Simulation summary

monoclinic CaVSiO5 in Cc, #9 by r2SCAN meta-GGA → net moment 0.00 μB/atom